Computed values

Ir(111), with a quarter layer of O in fcc hollows (2×2), Cl atom (in AlCl2; bonded to Al, and to Ir of the surface) of reacted AlMeCl2 (split into AlCl2 (on Ir and O) and CH3 (on O)), coverage 0.98 per nm²; r2SCAN ΔSCF on r2SCAN+rVV10 geometries (remark: not checked against measurements; other products may be lower); core-level Cl 2p3/2 binding-energy shift (relative to Cl bonded to Al in gaseous AlMeCl2, after adding the adsorbate-free surface's work function): -1.76 eV; initial-state part of the Cl 2p3/2 shift (relative to Cl bonded to Al in gaseous AlMeCl2, after adding the adsorbate-free surface's work function): 1.19 eV; final-state (screening) part of the Cl 2p3/2 shift (relative to Cl bonded to Al in gaseous AlMeCl2, after adding the adsorbate-free surface's work function): -2.95 eV